Calculated properties

- arsenopyrite (iron sulfarsenide), neutral As-site vacancy, As-rich limit: r2SCAN+rVV10 formation energy 2.78 eV